First-principles data

With r2SCAN with HSE06 band edges, we obtain for an O vacancy defect (Vac_O) in Ba2P2TeO9 (P-1) (site 2i at 0.47 0.7 0.81) (remark: further charges may be stable) a transition level above valence band (+2/0) of 2.62 eV and a transition level below conduction band (+2/0) of 2.54 eV.

Calculations on a (101)-oriented surface of CaFe2Si2 (I4/mmm) (a half-occupied layer of Ca termination above Fe) with r²SCAN yield an outer atoms move out from slab middle (Ca) of -0.10 Å.

Calculations on a substitutional C impurity at the Al site next to a substitutional C impurity at the Al site (C_Al–C_Al) in α-alumina with HSE06 (remark: the host may rearrange around C_Al–C_Al(0); C_Al–C_Al(0) may not be converged) yield a net spin moment (charge 0) of 0 μB.

Calculations on a (001)-oriented surface of InSb2S4F (C2/m) (S termination above In, from the bulk band edges) with HSE06 yield an electron affinity of 4.30 eV.

With r2SCAN with HSE06 band edges, we obtain for an O vacancy defect (Vac_O) in Zr(PO4)F (C2/c) (site 8f at 0.16 0.01 0.41, in the growth that favours it most) a formation energy with Fermi level at valence band top (charge +2) of -4.93 eV, a formation energy with Fermi level at valence band top (charge +1) of -1.06 eV, a formation energy with Fermi level at valence band top (charge 0) of 1.61 eV and a formation energy with Fermi level at valence band top (charge -1) of 7.01 eV.

With r²SCAN, we obtain for a (100)-oriented surface of SbO(SO4) (P-1) (O termination above S, O, 2 O and O, from the bulk band edges) an electron affinity of 5.97 eV.

Calculations on ZrTaSe4 (C2/m) with r2SCAN+rVV10 yield a layer thickness between outermost nuclei of 3.24 Å, a layer strain when freed of 0.0 %, a layer spacing in the crystal of 6.24 Å and a shortest contact between layers of 3.63 Å.

Calculations on a (010)-oriented surface of cadmium formate dihydrate (P2_1/c) (HO termination above O, from the bulk band edges) with HSE06 yield an ionization energy of 8.12 eV.

Calculations on a substitutional N impurity at the Te site (N_Te) in ordered Hg0.5Cd0.5Te (P-4m2) (in the growth that favours it most) with r2SCAN+rVV10 with HSE06 band edges yield a formation energy with Fermi level in mid gap of 3.82 eV.

Calculations on BaRu6O12 (P4/n) with r²SCAN yield a nearest neighbours (Ru–O) of 1.90 Å and a nearest neighbours (Ba–O) of 2.72 Å.

Calculations on the (10-11) surface of Ca2Zn6Ga (P-3m1) (ending in Ca over Zn) with r²SCAN yield a surface energy of 0.99 J/m2.

With HSE06, we obtain for a (011)-oriented surface of CsTl (Fddd) (Cs termination above Cs and Cs, from the bulk band edges) an electron affinity of 1.40 eV.

Calculations on the (100) surface of ZnAl2Se2S2 (C2) (ending in Se (out of SeS) over S (out of SeS) and ZnAl2, from the bulk band edges) with r²SCAN yield an electron affinity of 4.21 eV.

Calculations on the H interstitial (H_i) in KBi2CuS4 (Cmc2_1) (in the growth that favours it most) with r2SCAN with HSE06 band edges (remark: further charges may be stable) yield a formation energy with Fermi level at valence band top (charge +1) of 0.13 eV and a formation energy with Fermi level at valence band top (charge -1) of 3.01 eV.

Calculations on a (-112)-oriented surface of NaTbP2S6 (P-1) (a half-occupied layer of S termination above a half-occupied layer of S and S) with r²SCAN (remark: 4f levels left out) yield a calculated gap at face of 2.79 eV.

Calculations on a substitutional Al impurity at the Zn site (Al_Zn) in chalcopyrite ZnSiSb2 (in the growth that favours it most) with r2SCAN+rVV10 with HSE06 band edges yield a formation energy with Fermi level at valence band top (charge +1) of 0.21 eV, a formation energy with Fermi level at valence band top (charge 0) of 1.38 eV and a formation energy with Fermi level at valence band top (charge -1) of 2.84 eV.